Within r2SCAN, Ti2WC3 (R-3m) is found to have a crystallographic density Dx of 8.64 g/cm3, an E_hull (compound itself excluded from the hull) of 8 meV atom⁻¹, an E_coh of 7.43 eV per atom and a density of states at the Fermi energy of 0.09 per eV per atom. Within r2SCAN+rVV10, CuTaS3 (Pnma) is found to have a crystallographic density Dx of 5.58 g/cm3, an E_hull (compound itself excluded from the hull) of 49 meV atom⁻¹ and an E_coh of 5.21 eV per atom. EuNb2B6 (P6/mmm) was studied in r2SCAN, where its atomic volume equals 10.2 Å^3/atom. Within HSE06, MgMn5Te8 (P-3m1) is found to have a formation enthalpy of -0.59 eV per atom. Rb2SbBrCl4 (I4mm) was studied in r2SCAN+rVV10, where its magnetic moment equals 0.00 μB/atom. Within r2SCAN, NaFe2CuAs2 (P4/nmm) is found to have a magnetic moment of 0.00 μB/atom. Within HSE06, CdAl2SeS3 (Pc) is found to have a calculated bandgap of 3.76 eV. Within r2SCAN, Cs3Li3SbAs (R3m) is found to have a formation enthalpy of -0.63 eV per atom.